We ran HSE06@PBE on Al1 As1 Ga3 P3 in Cm and found that its calculated band gap E_g is 2.11 eV.